DFT results

crystal	space group	system	theory	remark	result
AgCu5Ni	I4mm, tetragonal	neutral Cu-on-Ag antisite defect, supercell of 35 atoms	hybrid DFT (HSE06)	-	DOS within ~0.4 eV of EF 0.290 states/eV per atom
Hf2Zr7	P-62m	(10-10) surface, 22.4 Å film	hybrid DFT (HSE06)	-	theoretical band gap 0.00 eV
CoPdSi4	R-3m	-	GAM	-	DOS within ~0.2 eV of EF 0.177 states/eV per atom
CrMn2Pt	P4/mmm, tetragonal	-	PBEsol+DMFT	-	largest lasting magnetic moment of any d shell in the paramagnetic regime 3.925 μB; largest instantaneous d-shell magnetic moment 4.088 μB
BaAu3Si	C2/m	-	DFT (PBEsol)	-	DOS within ~0.4 eV of EF 0.415 states/eV per atom
CoTeY3	P21/m, monoclinic	(110) surface, 13.8 Å thick	vdW-DF2	-	WF 3.58 eV
Fe2B	I4/mcm	(100) surface, 10.0 Å film	DFT (r2SCAN)	-	magnetization M 1.59 μ_B/atom
Mg3O8Zn5	R3m, rhombohedral	neutral vacancy on the Zn sublattice (site 4 of 5), supercell of 48 atoms	DFT (r2SCAN)	-	theoretical widest band gap in the vicinity of the Fermi level 1.588 eV; theoretical E_LUMO − E_HOMO 0.000 eV
In4P4SZn	R3m, rhombohedral	(11-20) surface, 4.1 Å thick	HSE12s	-	theoretical Eg^dir 2.519 eV
CaZn5Zr4	P4/mmm, tetragonal	(101) surface, 9.9 Å thick	hybrid DFT (HSE06)	-	WF 3.57 eV
FeMnSi2	P4/mmm, tetragonal	neutral Fe-on-Mn antisite defect, supercell of 32 atoms	DFT (r2SCAN)	doubtful: a missing or small moment may come from starting with too little spin, or none	DOS within ~0.4 eV of EF 0.664 states/eV per atom
CoRuY2	Fm-3m, cubic	(110) surface, 7.1 Å thick	DFT (r2SCAN)	-	magnetization M 0.40 μ_B/atom
θ-Al2Cu	-	Ti on the Cu site, with 25% titanium	TM	-	DOS within ~0.4 eV of EF 0.433 states/eV per atom
GeInSbTe4	R3m, rhombohedral	neutral vacancy on the Sb sublattice, supercell of 28 atoms	DFT (LDA)	doubtful	M_tot per cell 0.002 μB; maximum local spin moment 0.000 μB
Al2Y3	P4/mbm, tetragonal	neutral vacancy on the Y sublattice (4-fold site), Al-rich environment, 30 atoms per supercell	hybrid DFT (HSE06)	doubtful: it includes the strain energy of another functional's geometry	E_f 1.63 eV
Pd2NiAu	R-3m	(11-20) surface, 6.9 Å film	hybrid DFT (HSE06)	doubtful: it includes the strain energy of another functional's geometry	surface formation energy 1.45 J m⁻²